{"compound": "Be2MgS3", "space_group": "#9", "system": "I_S defect (next to 2 Be), 1 in 18", "method": "PBEsol", "computed largest spacing between adjacent energy levels near the Fermi level [eV]": 2.795, "computed E_LUMO − E_HOMO [eV]": 0.000}
{"compound": "CoCuO3", "space_group": "#148", "system": "V_Co^× defect, 40-atom cell", "method": "r2SCAN", "mean outward NN displacement Δr around the defect [Å]": 0.150, "largest host-atom relaxation distance [Å]": 0.216}
{"compound": "GaLiSi", "space_group": "#216", "system": "Al_Ga defect, 1 in 16", "method": "HSE06", "computed largest spacing between adjacent energy levels near the Fermi level [eV]": 0.562, "computed E_LUMO − E_HOMO [eV]": 0.562}
{"compound": "Ga3InSeTe3", "space_group": "#156", "method": "PBEsol+D3", "computed largest spacing between adjacent energy levels near the Fermi level [eV]": 0.451, "computed E_LUMO − E_HOMO [eV]": 0.451}
{"compound": "NpS", "space_group": "Fm-3m", "system": "(001) surface, 5.4 Å film", "method": "PBEsol+D4", "work function Φ [eV]": 3.09}
{"compound": "YbMn2Ge2", "space_group": "I4/mmm", "system": "neutral Yb vacancy, 25-atom cell, from the pure elements", "method": "MACE-MPA-0 (machine-learned potential)", "energy of formation [eV]": 3.40}
{"compound": "Al2PSb", "space_group": "#31", "method": "r2SCAN", "bulk modulus K [GPa]": 69}
{"compound": "SScSe(001) surface", "space_group": "#12", "system": "15.1 Å film", "method": "HSEsol", "computed Eg [eV]": 1.52}
{"compound": "Mo4Rh5Zn(110) surface", "space_group": "#123", "system": "3.9 Å film", "method": "HSE06", "mean density of states in a window of roughly ±0.2 eV centred on EF [states/eV per atom]": 0.753}
{"compound": "AuH2Li(11-20) surface", "space_group": "#166", "system": "11.0 Å film", "method": "rev-vdW-DF2", "remark": "doubtful: the k-points may have missed a band edge, or a crossing of bands", "computed Eg [eV]": 0.93}
{"compound": "AlPt6Zn8(10-11) surface", "space_group": "#148", "system": "11.7 Å film", "method": "HSE06", "computed Eg [eV]": 0.00}
{"compound": "Ta2NbW5", "space_group": "I4/mmm", "system": "(100) surface, 11.3 Å film", "method": "r2SCAN+SOC", "remark": "doubtful", "mean density of states in a window of roughly ±0.2 eV centred on EF [states/eV per atom]": 0.609}
{"compound": "CoPtW2", "space_group": "#139", "method": "MACE-MPA-0 (machine-learned potential)", "formation energy from the elements [eV per atom]": -0.08}
{"compound": "CuLaNi3Sc", "space_group": "#156", "method": "PET-OMat-S (machine-learned potential)", "volume per atom [Å^3/atom]": 17.2}
{"compound": "Al4As3In2Sb3", "space_group": "#156", "system": "Sn_Sb defect (site 3 of 3), 1 in 12", "method": "LDA", "remark": "doubtful: it includes the strain energy of another functional's geometry", "substitution energy [eV]": 0.49}
{"compound": "Mg2Pb3S3Se2", "space_group": "#12", "system": "Br_S defect (next to 3 Mg and 3 Pb), 1 in 9", "method": "vdW-DF-cx", "computed largest spacing between adjacent energy levels near the Fermi level [eV]": 0.497, "computed E_LUMO − E_HOMO [eV]": 0.000}
{"compound": "Pd3Pt3Rh", "space_group": "#148", "method": "r2SCAN+SOC", "computed Eg [eV]": 0.00}
{"compound": "Pd4RuSc5(110) surface", "space_group": "#123", "system": "9.1 Å film", "method": "r2SCAN", "remark": "doubtful", "mean density of states in a window of roughly ±0.2 eV centred on EF [states/eV per atom]": 0.566}
{"compound": "purple plague (AuAl2)", "space_group": "#225", "system": "Ta_Al defect, 1 in 32", "method": "BEEF-vdW", "remark": "doubtful: it includes the strain energy of another functional's geometry", "substitution energy [eV]": 1.85}
{"compound": "Hg3S2Se", "space_group": "P3m1", "method": "PET-OMat-S+D3(BJ) (machine-learned potential)", "elastic constant C44 [GPa]": 12.87, "Poisson's ratio (Hill)": 0.366, "longitudinal acoustic velocity (polycrystalline average) [km/s]": 3.082, "shear sound speed (polycrystalline) [km/s]": 1.418, "θD from elastic constants [K]": 158.3}
{"compound": "H2LiN", "space_group": "#15", "system": "sheet, 2 layers", "method": "HISS", "ionization potential (IP) [eV]": 5.73}
{"compound": "Sc4CNO2", "space_group": "I4/mmm", "system": "(100) surface, 11.2 Å film", "method": "PBEsol", "mean density of states in a window of roughly ±0.2 eV centred on EF [states/eV per atom]": 0.160}
{"compound": "Ag5BrF4", "space_group": "#87", "method": "HSE06", "cell length a [Å]": 8.065, "length of lattice vector c [Å]": 5.296, "density ρ [g/cm3]": 6.702, "⟨dNN⟩ [Å]": 2.391, "minimum nearest-neighbour distance [Å]": 2.333}
{"compound": "V3Se4", "space_group": "C2/m", "system": "(110) surface, 16.0 Å film", "method": "PBEsol+DMFT", "remark": "not the ground state", "largest lasting magnetic moment of any d shell in the paramagnetic regime [μ_B]": 2.312, "maximum instantaneous local moment of a d shell [μ_B]": 2.691}